Simulation summary

The (113) face of AlNi₄La₂Si₃ (space group No. 115) (treated as non-magnetic) was studied in r2SCAN, where its surface energy σ equals 1.47 J m-2.
Within r2SCAN, Ti₄MgO₈ (space group No. 216) is found to have a formation energy from the elements of -3.18 eV/atom.